DFT results

Within rev-vdW-DF2//r2SCAN+rVV10, the etch step HBr(g) → Br (on 1 Al) + H (on 1 O) (HBr splitting its H-Br bond, starting over Al and O) on clean α-Al2O3(0001) surface (1.37 nm² supercell) (remark: not checked against measurements) is found to have an E(product) − E(separated reactants) of -1.90 eV and a reaction energy of the same dissociation from separated reactants to the lowest-energy product found (bonding may differ from the equation) of -2.06 eV. Within RPBE//rev-vdW-DF2, the reaction H2O* + O* → 2 OH* on Pt(111) (remark: not checked against measurements) is found to have a reaction energy for separately adsorbed reactants and products of 0.71 eV. the reaction CH3CHOH* → CH3CHO* + H* on Cu(111) was studied in rev-vdW-DF2 (remark: not checked against measurements), where its reaction energy for separately adsorbed reactants and products equals -0.31 eV. the reaction Mo(HBr)N* → MoN* + HBr* on Mo/N-terminated β-Mo2N(001) was studied in rev-vdW-DF2 (remark: this method puts whole depositions too far uphill), where its reaction energy for separately adsorbed reactants and products equals 0.24 eV. Within r2SCAN+rVV10, the reaction Si-H + CH3OH → Si-OCH3 + H2 of one molecule with one Si-H bond in a-SiCN:H with 39 at.% H (modeled as Si36N22C28H54) (at one 1.49 Å bond picked for a low product, with the attacked Si bonded to 1 H, 1 N and 2 C, and the leaving H to 1 Si) (remark: this method missed its lab check on reaction energies; the glass is a bond-switching model) is found to have a net reaction energy (zero at infinitely separated molecule and glass, byproduct evolved as free gas, exothermic negative) of -1.27 eV. The reaction O-H* + HfCl4 → O-HfCl3* + HCl on methylated amorphous SiO2 as a model for SiOCH, with 2.8 Si–CH3 nm⁻² and 1.4 OH nm⁻² (surface cell area 1.45 nm²) was studied in optB88-vdW//r2SCAN+rVV10 (remark: not checked against measurements; one patch of a glass that a learned potential made; the slab may have a lower form), where its reaction energy with the products still adsorbed, referenced to the separated reactants equals -0.66 eV, its reaction energy from the separated reactants to the separated products equals -0.29 eV, its reaction energy including product desorption, relative to the separated reactants, with the surface annealed equals -0.42 eV and its desorption energy of the gaseous by-product equals 0.37 eV. the reaction cyclo[CH2CH2CH2CH2CH2]* → cyclo[CH2CH2CH2CH2CH]* + H* on Ir(211) was studied in RPBE//rev-vdW-DF2 (remark: not checked against measurements), where its reaction energy for separately adsorbed reactants and products equals -0.36 eV. Within rev-vdW-DF2, the reaction Rh(cod)* + O* → Rh* + cyclo[CH(O)CH2CH2CHCHCH2CH2CH]* on Rh(111) (cod: 1,5-cyclooctadiene) (remark: this method puts whole depositions too far uphill) is found to have a reaction energy for separately adsorbed reactants and products of 1.52 eV. Within rev-vdW-DF2//r2SCAN+rVV10, the reaction [C2H5S]* + HfCp(NMe2)3 → NMe2* + [C2H5S]Hf(C5H5)(NMe2)2 (HfCp(NMe2)3 = (cyclopentadienyl)tris(dimethylamido)hafnium) at a full inhibitor layer of ethanethiol (bound by EtSH + OH* → C2H5S* + H2O; 3.3 per nm²) on a-HfO2 slab with 6.7 surface OH per nm² (surface cell area 1.19 nm²) (remark: not checked against measurements; one patch of a glass that a learned potential made) is found to have a reaction energy with the products still adsorbed, referenced to the separated reactants of -0.39 eV. The etch step F2(g) → F (on a further Si) + F (on the site's own Si), with the surface's Si-Si (the named bond) parted (the first reaction of F2 near the Si-Si back bond of (*O)(*Si)(*SiH)SiH; O inserted in one of its back bonds) on Si(100)-(2×1), with one H on each dimer atom (1.18 nm² cell) was studied in r2SCAN+rVV10 (remark: not checked against measurements), where its E(product) − E(separated reactants) equals -6.18 eV. the reaction CHOH* → CH* + OH* on Al-terminated γ-TiAl(110) was studied in r2SCAN+rVV10//rev-vdW-DF2 (remark: not checked against measurements; the slab's lower magnetic state isn't used), where its reaction energy for separately adsorbed reactants and products equals -2.22 eV. The ligand transfer O* + CCl4 → O-CCl3* + Cl*, which hands Cl to a top Zr atom (originally bonded to 6 O) on bare monoclinic ZrO2(-111) (1.33 nm² cell) was studied in rev-vdW-DF2//r2SCAN+rVV10 (remark: not checked against measurements; the ligand ends on another atom), where its E(product) − E(separated reactants) equals -2.86 eV. the reaction NH3* + O* → NH2* + OH* on the Mo(321) surface was studied in RPBE//rev-vdW-DF2 (remark: not checked against measurements), where its reaction energy for separately adsorbed reactants and products equals -0.58 eV. Within r2SCAN+rVV10//rev-vdW-DF2, dissociation of adsorbed N2H4 into 2 adsorbed NH2 on Ru(0001) (remark: not checked against measurements) is found to have a reaction energy for separately adsorbed reactants and products of -1.76 eV. Within rev-vdW-DF2, the RhH(PF3)* → RhH* + PF3* reaction on silicon-terminated MnP-type RhSi(011) (axes b < a < c) (remark: this method puts whole depositions too far uphill) is found to have a reaction energy for separately adsorbed reactants and products of 0.69 eV. Within r2SCAN+rVV10//rev-vdW-DF2, SiCl2SiCl3* dissociation into SiCl3* and SiCl2* on the Co/Si-terminated CoSi2(110) surface (remark: not checked against measurements) is found to have a reaction energy for separately adsorbed reactants and products of -0.51 eV. Within optB88-vdW//rev-vdW-DF2, Ir(CH2CHCH2)3* dissociation to Ir(CH2CHCH2)2(CH2CHCH)* + H* on Si-terminated IrSi(011) (cell axes ordered b < a < c) (remark: this method puts whole depositions too far uphill) is found to have a reaction energy for separately adsorbed reactants and products of -0.70 eV. Within r2SCAN on r2SCAN+rVV10 geometries, the reaction Hf-O + H2 → Hf-H + H-O of one molecule with one Hf-O bond in HfSiO4 glass (one representative bond of length 2.24 Å between the attacked Hf (bound to 6 O) and the departing O (bound to 1 Si and 2 Hf, at 104° and 127° to the bond)) (remark: the same calculation in r2SCAN+rVV10 missed its lab check on reaction energies; a learned potential made the glass; other bonds change too; the search is unsure in glasses with a metal; the attacked bond doesn't fully break) is found to have a ΔrE relative to the infinitely separated molecule and glass, negative if exoergic of 1.53 eV. the reaction Ru(C6H6)(chd)* → Ru(chd)* + C6H6* on Ru/Si-terminated CsCl-type RuSi(110) (chd: 1,3-cyclohexadiene) was studied in RPBE//rev-vdW-DF2 (remark: this method puts whole depositions too far uphill), where its reaction energy for separately adsorbed reactants and products equals -0.73 eV. Within r2SCAN+rVV10//rev-vdW-DF2, SiF3N(CH3)2(ads) → N(CH3)2(ads) + SiF3(ads) on NiSi2(111) with Si termination (remark: not checked against measurements) is found to have a reaction energy for separately adsorbed reactants and products of -0.56 eV. Within r2SCAN on r2SCAN+rVV10 geometries, the reaction In-O + H2O → In-OH + H-O of one molecule with one In-O bond in InGaZnO4 glass (single 2.13 Å bond chosen for low ETS, 5 O around the attacked In, 1 Ga and 2 In around the leaving O, whose other bonds make 94° and 120° with this one) (remark: the same calculation in r2SCAN+rVV10 missed its lab check on reaction energies; a learned potential made the glass; other bonds change too; the search is unsure in glasses with a metal; the attacked bond doesn't fully break) is found to have a ΔrE relative to the infinitely separated molecule and glass, negative if exoergic of 0.13 eV. The reaction H* + H* → H2(g) (recombinative desorption) at neighbouring atoms of two dimers in one row (Si-H and Si-H) on H:Si0.75Ge0.25(001)-2×1 (2.41 nm² supercell) was studied in ωB97M-V//r2SCAN+rVV10 (remark: not checked against measurements; one random arrangement of the alloy), where its E_rxn to fully separated products equals 2.73 eV, its reaction energy ΔE before by-product desorption, products adsorbed equals 2.69 eV and its desorption energy of the gaseous product equals 0.05 eV. Within rev-vdW-DF2, the surface reaction CH3C(CH2)N_ads → CH3C(CH)N_ads + H_ads on single-crystal W(110) (remark: not checked against measurements) is found to have a reaction energy for separately adsorbed reactants and products of -0.54 eV. Within optB88-vdW//rev-vdW-DF2, Ti(NH3)Br4* dissociation into TiBr4* and NH3* on the N/Ti-terminated TiN(100) surface (remark: this method puts whole depositions too far uphill) is found to have a reaction energy for separately adsorbed reactants and products of 0.05 eV.